Computed values

compound	symmetry	functional	bulk modulus [GPa]
NaAuC2	P4/mmm	HSEsol	52